Computed values

Task: estimate the r2SCAN result for LaNiIn4 [Cmcm].
Answer: magnetic moment 0.0 μB per atom

Q: What does r2SCAN give for monoclinic Bi1 F5 Pb1 [Pm, monoclinic]?
A: The magnetic moment is 0.0 μB per atom.

Q: What does r2SCAN give for hexagonal B2 La1 Rh3 [P6/mmm, hexagonal]?
A: The magnetic moment is 0.0 μB per atom.

Q: What does r2SCAN give for PbO2 [P-3m1]?
A: The magnetic moment is 0.0 μB per atom.

Task: estimate the r2SCAN result for SrIF [R-3m].
Answer: magnetic moment 0.0 μB per atom

Q: What does r2SCAN give for trigonal Be1 Ca2 Ir1 [P$\bar{3}$m1, trigonal]?
A: The magnetic moment is 0.0 μB per atom.

Task: estimate the r2SCAN result for tetragonal Co2 Mg1 P2 [I4/mmm, tetragonal] (remark: the magnetic order is undecided).
Answer: magnetic moment 0.0 μB per atom

Task: estimate the r2SCAN result for tetragonal Ce2 Cu2 In1 [P4/mbm, tetragonal] (remark: the magnetic order is undecided).
Answer: magnetic moment 0.0 μB per atom

Q: What does PBE give for cubic Pb1 Sr3 [Pm$\bar{3}$m, cubic]?
A: The magnetic moment is 0.0 μB per atom.

Task: estimate the r2SCAN+rVV10 result for triclinic (NH$_{4}$)$_{2}$Zn$_{2}$P$_{6}$O$_{18}$·8H$_{2}$O [P$\bar{1}$, triclinic].
Answer: magnetic moment 0.0 μB per atom

Q: What does r2SCAN give for hexagonal Ni1 P1 Sc1 [P$\bar{6}$m2, hexagonal]?
A: The magnetic moment is 0.0 μB per atom.

Q: What does r2SCAN give for rhombohedral Ca4 O6 Pd1 [R$\bar{3}$c, rhombohedral]?
A: The magnetic moment is 0.0 μB per atom.

Q: What does r2SCAN give for tetragonal Bi1 Mg1 O6 Sb1 [P4$_{2}$nm, tetragonal]?
A: The magnetic moment is 0.0 μB per atom.

Q: What does r2SCAN give for rhombohedral F2 O6 S2 Zn1 [R$\bar{3}$, rhombohedral]?
A: The magnetic moment is 0.0 μB per atom.

Task: estimate the r2SCAN+U result for monoclinic Cr2 Cu1 O7 [C2, monoclinic] (remark: the magnetic order is undecided).
Answer: magnetic moment 0.1 μB per atom

Task: estimate the r2SCAN+rVV10 result for orthorhombic Cd1 O6 Sb2 [P2$_{1}$2$_{1}$2, orthorhombic].
Answer: magnetic moment 0.0 μB per atom